First-principles data

## low-cristobalite SiO$_2$(101) (single-silanol coverage: 4.9 nm⁻²), band of the torsion of OH bonded to Hf (one mode per cell) at the reacting site after the step O-Hf(NEtMe)(OH)2* + H2O → O-Hf(OH)3* + HNEtMe (earlier: Hf(NEtMe)4 binds at O-H and loses NEtMe as HNEtMe, then H2O replaces the grafted group's NEtMe with OH, releasing HNEtMe (twice)), 1.6 nm² cell
PBEsol results
remark: such values missed their lab check in r2SCAN+rVV10; the product may have lower forms; less sure, as it couples to atoms that were held
harmonic vibrational frequency: 439 cm-1